Simulation summary

According to PBEsol, AgK2Rb2F5 (C2/m) has an average volume per atom of 18.9 A^3/atom. According to PBEsol, In4N2PAs (Pm) (+2.25% [010]/[001] shear strain) (remark: without LO-TO splitting) has a highest phonon wavenumber at q = 0 (without LO–TO splitting) of 490 cm-1.